Calculated properties

At the rev-vdW-DF2 level, the band of the Hf-O stretch of OH bonded to Hf and In (one mode per cell) at the reacting site after the step Hf-O-H* + InMe3 → Hf-O-InMe2* + CH4 (earlier: HfCl4 binds at O-H and loses Cl as HCl, then H2O replaces the grafted group's Cl with OH, releasing HCl (three times)) on hydroxylated α-cristobalite SiO2(101) (single silanols, 4.9 OH/nm²) (1.6 nm² supercell) (remark: the product may have lower forms) shows a d_avg of the bonds involved in the stretching mode of 2.031 Å.
According to r²SCAN+rVV10, the band of the symmetric Mo-O stretch of O bonded to Hf and Mo (one mode per cell) at the reacting site after the step O-MoO2Cl* + H2O → O-MoO2(OH)* + HCl (earlier: MoO2Cl2 binds at O-H and loses Cl as HCl) on hydroxylated (-111)-oriented monoclinic HfO2 surface with 2.3 × 10¹⁴ terminal and 2.3 × 10¹⁴ bridging OH per cm² (1.3 nm² supercell) (remark: the product may have lower forms) has a d_avg of the bonds involved in the stretching mode of 1.763 Å and a Cartesian IFC between the bonded atoms in the bond direction of 33.6 eV/Å².
At the PBEsol level, the band of the Hf-N stretch of NH2 bonded to Hf (mixed with the motion of the slab's own bonds; the higher in wavenumber of 2 such; one mode per cell) at the reacting site before the step N-HfCl(NH2)2* + NH3 → N-Hf(NH2)3* + HCl (earlier: HfCl4 binds at N-H and loses Cl as HCl, then NH3 replaces the grafted group's Cl with NH2, releasing HCl (twice)) on β-Si3N4(0001) with 6.0 NH2 and 6.0 NH per nm² (1.5 nm² cell) shows a d_avg of the bonds involved in the stretching mode of 2.077 Å.
At the PBEsol level, the band of the O-H stretch of hydrogen-bonded OH bonded to Ti (the lower in wavenumber of 2 such; 2 modes per cell) on anatase (001) surface of TiO2, hydroxylated with 4.7 terminal OH per nm² (1.3 nm² supercell) (remark: the real surface's full reconstruction is left out) shows a d_avg of the bonds involved in the stretching mode of 1.031 Å.
According to r²SCAN+rVV10, the band of the Mo-Cl stretch of Cl bonded to Mo and Ru (one mode per cell) at the reacting site after the step MoO2Cl2 → MoO2Cl* + Cl* on p(2×2)-O on Ru(0001) at a quarter monolayer in hcp hollows (1.0 nm² supercell) (remark: the product may have lower forms) has a d_avg of the bonds involved in the stretching mode of 2.382 Å and a Cartesian IFC between the bonded atoms in the bond direction of 7.8 eV/Å².
At the rev-vdW-DF2 level, the band of the C-C stretch of CH3 bonded to C (mixed with the N-C stretch of CH2 bonded to C and N; the lower in wavenumber of 2 such; 2 modes per cell) at the reacting site after the step N-H* + Hf(NEtMe)4 → N-Hf(NEtMe)3* + HNEtMe on Si(100)-(2×1):H,NH2 (one of each per dimer, NH2 at the same end of every dimer in a row) (1.2 nm² supercell) (remark: the product may have lower forms) shows a d_avg of the bonds involved in the stretching mode of 1.535 Å.
According to rev-vdW-DF2, the band of the antisymmetric C-H stretch of CH2 bonded to C and three Mo (one mode per cell) at the reacting site after the step ZnEt2 → ZnEt* + Et* on adsorbate-free Mo(110) (1.1 nm² supercell) (remark: the product may have lower forms) has a d_avg of the bonds involved in the stretching mode of 1.136 Å.
At the PBEsol level, the band of the O-H stretch of hydrogen-bonded OH bonded to Ga and In (one mode per cell) at the reacting site after the step O-H* + HfCl4 → O-HfCl3* + HCl on amorphous InGaZnO4 surface model (OH coverage = 6.9 nm⁻²) (1.2 nm² supercell) (remark: one small patch, and a learned potential made the glass; the product may have lower forms) shows a d_avg of the bonds involved in the stretching mode of 1.010 Å.
According to PBEsol, the band of the symmetric W-O stretch of O bonded to C and two W (one mode per cell) at the reacting site after the step Ru(dmbd)(CO)3 → Ru(dmbd)(CO)2* + CO* (dmbd = 2,3-dimethylbutadiene) on adsorbate-free W(110) (1.1 nm² supercell) (remark: the product may have lower forms) has a d_avg of the bonds involved in the stretching mode of 2.146 Å.
At the r²SCAN+rVV10 level, the band of the O-H stretch of hydrogen-bonded OH bonded to three Al (the 3rd highest in wavenumber of 3 such; one mode per cell) at the reacting site after the step O-H* + SiMe3(NMe2) → O-SiMe3* + HNMe2 on hydroxylated α-Al2O3(1-102), with 4.1 terminal OH and 4.1 bridging OH per nm² (1.2 nm² cell) (remark: the product may have lower forms) shows a d_avg of the bonds involved in the stretching mode of 1.016 Å, a Cartesian IFC between the bonded atoms in the bond direction of 28.0 eV/Å² and a d(H···O) of 1.63 Å.
According to r²SCAN+rVV10, the band of the Hf-Cl stretch of Cl bonded to Hf (the lower in wavenumber of 2 such; one mode per cell) at the reacting site after the step HfCl4 → HfCl3* + Cl* on bare (111) surface of bixbyite In2O3 (1.8 nm² supercell) (remark: the product may have lower forms) has a d_avg of the bonds involved in the stretching mode of 2.364 Å and a Cartesian IFC between the bonded atoms in the bond direction of 11.2 eV/Å².
At the PBEsol level, the band of the symmetric Mo-F stretch of F bonded to Ir and Mo (mixed with the skeletal bend at Mo bonded to five F and Ir; the higher in wavenumber of 2 such; one mode per cell) at the reacting site after the step MoF6 → MoF5* + F* on adsorbate-free Ir(111) (1.0 nm² supercell) (remark: the product may have lower forms) shows a d_avg of the bonds involved in the stretching mode of 2.129 Å.
At the r²SCAN+rVV10 level, the band of the Si-H stretch of SiH bonded to three Si (one mode per cell) at the reacting site after the step PH3(g) → PH2* + H* (at the two atoms of one dimer (bare Si and bare Si)) on clean (001) surface of Si0.75Ge0.25, 2×1-reconstructed (2.4 nm² supercell) (remark: the product may have lower forms) shows a d_avg of the bonds involved in the stretching mode of 1.491 Å and a Cartesian IFC between the bonded atoms in the bond direction of 16.2 eV/Å².
According to PBEsol, the band of the Al-Cl stretch of Cl bonded to Al and Mo (3 modes per cell) at the reacting site after the step MoOCl4 → MoOCl3* + Cl* on adsorbate-free Al(111) (1.1 nm² supercell) (remark: the product may have lower forms) has a d_avg of the bonds involved in the stretching mode of 2.330 Å.